Calculated properties

- gaseous SF3Br⁺, doublet, cation of: bromotrifluorosulfur: ωB97X-D3(BJ) largest F–S–F bond angle 100 deg
- gaseous SF3Br⁻, doublet, anion of: bromotrifluorosulfur: ωB97X-D3(BJ) largest F–S–F bond angle 173 deg